Computed values

W2IrRh3Al2 (space group Amm2, orthorhombic); PBEsol; density of states within about 0.4 eV of the Fermi energy: 0.355 states/eV per atom; relative energy vs. I4mm ordering: 1.520 meV atom⁻¹
NbV2S2Se4 (space group P3m1, trigonal), ferromagnetic; HLE17; density of states within about 0.4 eV of the Fermi energy: 0.250 states/eV per atom; spin polarisation near the Fermi level: 79.78 %; largest single-site spin moment (m_max): 1.634 Bohr magnetons
Ti2MnF9 (space group P-3m1, trigonal); HSE06; density of states within about 0.4 eV of the Fermi energy: 0.137 states/eV per atom; spin polarisation near the Fermi level: 100 %; largest single-site spin moment (m_max): 4.463 Bohr magnetons
CsUAgSe3 (space group Cmcm, orthorhombic); AM05; density of states within about 0.4 eV of the Fermi energy: 1.092 states/eV per atom; spin polarisation near the Fermi level: 99.32 %; largest single-site spin moment (m_max): 2.076 Bohr magnetons
In2GaAs3 (space group C2/m, monoclinic), -1% isotropic strain within the (001) plane; TASK; density of states within about 0.4 eV of the Fermi energy: 0.258 states/eV per atom
CrGeAl2 (space group I4/mmm, tetragonal), under an applied pressure of 15 GPa; BEEF-vdW; density of states within about 0.4 eV of the Fermi energy: 0.576 states/eV per atom; largest single-site spin moment (m_max): 1.607 Bohr magnetons
FePt3Pd12 (space group P4/mmm), at 2.5 GPa; PBEsol; density of states within about 0.4 eV of the Fermi energy: 1.402 states/eV per atom; spin polarisation near the Fermi level: -7.76 %; largest single-site spin moment (m_max): 3.251 Bohr magnetons
Pt16ZrBi (space group C2/m, monoclinic); HSE06; density of states within about 0.4 eV of the Fermi energy: 0.696 states/eV per atom
NbW3S2Se6 (space group P-6m2, hexagonal); v2-sregTM; density of states within about 0.4 eV of the Fermi energy: 0.198 states/eV per atom
Ta8Nb3 (space group C2/m, monoclinic), -1% isotropic strain within the (001) plane; r2SCAN; density of states within about 0.4 eV of the Fermi energy: 1.282 states/eV per atom; strain energy: 3.145 meV atom⁻¹; mean biaxial stress (tension positive): -2.689 GPa
ZrNbSn2Se8 (space group Pm, monoclinic), lattice parameters set to ZrNbSn2S8 values; rev-vdW-DF2; density of states within about 0.4 eV of the Fermi energy: 0.316 states/eV per atom
TaW4ZrN6 (space group P-6m2); r2SCAN; density of states within about 0.4 eV of the Fermi energy: 0.395 states/eV per atom